First-principles data

According to PBE, a (11$\bar{2}$0)-oriented hcp hafnium surface (P6$_3$/mmc) has an E$_{vac}$ − E$_F$ of 3.15 eV. Experiment gives Hf (hcp, P63/mmc) a work function of 3.9 eV (photoemission).

According to r2SCAN, CdF$_6$Si (Fm$\bar{3}$m) has a volume of 14.9 A^3/atom.

At the r²SCAN+rVV10 level, LiBH4 (F-43m) shows a formation energy per atom of -0.31 eV/atom. In the lab, LiBH4 (Pnma) shows a formation enthalpy of -44.6 kcal/mol (single crystal, 298 K).

At the r2SCAN level, GeNiO$_6$Te (R3) shows a formation energy per atom of -1.22 eV/atom.